a-InGaZnO4 (cooling rate 3 K/ps), O atom (bonded to 1 In, 1 Ga and 1 Zn at 1.83 to 2.02 Å), quenched structure 5, no defects by HSE06 on r²SCAN geometries (remark: such values missed their lab check; a learned potential made the glass) → ¹⁷O C_Q 5.51 MHz